Calculated properties

r2SCAN predicts that KAlTe$_{2}$ in C2/c, monoclinic has a formation energy of -0.97 eV atom⁻¹.

r2SCAN predicts that BaHg$_{2}$As$_{2}$ in I4/mmm, tetragonal has a formation energy of -0.47 eV atom⁻¹.

r2SCAN gives Lu$_{2}$IrSiTe in R3m, rhombohedral a formation energy of -1.27 eV atom⁻¹.

r2SCAN gives LiScF$_{4}$ in P2/c, monoclinic a formation energy of -3.88 eV atom⁻¹.

PBE gives half-Heusler MgPtSn a formation energy of -0.67 eV atom⁻¹.

r2SCAN gives SrHgBi in P3m1 (no spin) a formation energy of -0.63 eV atom⁻¹.

r2SCAN+rVV10 gives RbSn$_{2}$F$_{5}$ in Cm, monoclinic a formation energy of -2.52 eV atom⁻¹.

r2SCAN gives Mo$_{2}$ReAlB$_{2}$ in I$\bar{4}$m2, tetragonal a formation energy of -0.45 eV atom⁻¹.